Simulation summary

* PbS (Cmcm): rev-vdW-DF2 calculated E<sub>g</sub>^dir 1.061 eV [expt.: PbS (rocksalt, Fm-3m): smallest direct gap 0.41 eV (300 K, direct)]
* TlAg<sub>2</sub>RbSe<sub>2</sub> (P-3m1): PBEsol elastic constant C<sub>44</sub> 15.09 GPa, Poisson's ratio ν<sub>H</sub> in the Hill approximation 0.302, longitudinal sound velocity v<sub>l</sub> (polycrystalline) 2.920 km s⁻¹, polycrystalline shear wave velocity 1.555 km s⁻¹, Debye temperature (elastic) 173.1 K